{"compound": "reaction SiH* → H* + Si* on Si-terminated Mo3Si(110) precovered with 8.9 C per nm²", "system": "surface cell area 1.35 nm²", "method": "optB88-vdW//rev-vdW-DF2", "remark": "the same calculation in rev-vdW-DF2 missed its lab check on clean surfaces' barriers; the surface itself rearranges; the layer rearranges into a higher form than its reference, and a lower one may exist; an adsorbed atom has sunk below the surface; an adsorbed state may be short-lived; the barrier may be far too high, as the path may not begin at the reactant's lowest pose; may include a further rebuilding of the surface", "reverse barrier referenced to the products adsorbed separately [eV]": 1.26}